First-principles data

With DFT-r2SCAN, we obtain for Zn2Sn3Ta2O13 in P-1 a V/N of 11.7 A^3/atom.

With r2SCAN+rVV10, we obtain for the (100) surface of AcTe3 in P21/m a surface energy of 0.39 J/m2.

Calculations on O16 Ta1 Tl2 V5 in Pm with DFT-r2SCAN yield a compression modulus of 25 GPa.

With r2SCAN+rVV10, we obtain for the neutral V_O defect in Bi1 Na3 O4 in P2/c (O-rich conditions) a defect formation energy of 2.21 eV.

Calculations on the (010) surface of Tb3Co2Ge3 in Cmcm with RPBE yield an Ead of O using RPBE of -1.39 eV, an Ead of N using RPBE of -0.41 eV and a RPBE adsorption energy difference E_ads(N) − E_ads(O) of 0.99 eV.

Calculations on the Ga1 Li2 O8 Rh1 Ti2 (110) surface in Cmc21 with DFT-r2SCAN yield a ΔE_ads(NH3) at a metal/metalloid cation site of -1.34 eV.

Calculations on B2 Be1 Ge2 O8 in I41/acd with DFT-r2SCAN yield a shear modulus of elasticity of 172 GPa and an E of 425 GPa.

With r2SCAN+rVV10, we obtain for O3 Sb1 Y1 in R-3 a net magnetization of 0.00 μB/atom.

With DFT-r2SCAN, we obtain for the B15 Cd1 Cu15 S32 Zn1 (110) surface in P1 a surface energy of 0.33 J/m2.

Calculations on Ag2 Hg1 Si1 Te4 in P-42m with r2SCAN+rVV10 yield a V/N of 31.1 A^3/atom.

Calculations on the (121) surface of Cs4TlPb2BiF12 in P-1 with DFT-r2SCAN yield an ionization potential (semilocal DFT) of 5.23 eV and an electron affinity (semilocal DFT) of 1.96 eV.

With DFT-r2SCAN, we obtain for B1 N4 P1 Zn2 in I-4 a shear modulus of elasticity of 153 GPa and an E of 381 GPa.

With r2SCAN+D4, we obtain for SbTe2 in C2/m a compression modulus of 18 GPa.

Calculations on Al2 Ca1 Li1 Mg1 Sb1 Te4 in P1 with DFT-HSE06 yield a computed Eg (direct) of 2.94 eV and a bandgap calculated with spin–orbit coupling (SOC) of 2.68 eV.

Calculations on F on O's site in SrTaO2N in P212121 with a hydrogen-like model (on r2SCAN's band mass) (remark: a hydrogen-like estimate) yield a dopant donor level below the CBM of 0.00 eV and a deepest defect level measured from the nearest band edge of 0.00 eV.

With DFT-r2SCAN, we obtain for Bi4 Nb10 O36 Tc1 Te1 in P1 a shear modulus of elasticity of 68 GPa and an E of 159 GPa.

With DFT-r2SCAN, we obtain for In2 O7 W2 in P21/c a formation energy per atom of -1.93 eV atom⁻¹.

Calculations on O1 Sc2 Si1 Sn1 Y2 in C2/m with DFT-r2SCAN yield a formation energy per atom of -1.55 eV atom⁻¹.

With the study of doping limits (r2SCAN+rVV10, against HSE06's band edges), we obtain for ordered Ga0.8Al0.2N in I-4m2 a p-type Fermi-level pinning energy above the valence-band maximum of 0.16 eV and an n-type doping limit (E_CBM − EF) of -1.19 eV.

Calculations on TaW2Pd in P4/nmm with DFT-r2SCAN yield a V/N of 16.1 A^3/atom.

With DFT-r2SCAN, we obtain for the (112) surface of Ba2Pd3PtTl2In2 in P-4m2 a surface energy of 0.70 J/m2.

With DD-r2SCANH with spin-orbit coupling, we obtain for Nb1 O6 Ti1 Y1 in P21/c a computed Eg of 5.59 eV.

Calculations on Ba1 O8 P2 V1 in C2/m with r2SCAN+U yield a shear modulus of elasticity of 47 GPa and an E of 114 GPa.

With DFT-r2SCAN, we obtain for LiNb8O11 in P-3m1 a density of 6.06 g/cc, a formation energy ΔEcp relative to the most competing phases of 309 meV atom⁻¹, a cohesive energy of the solid of 6.39 eV atom⁻¹ and a N(EF) of 0.34 per eV per atom.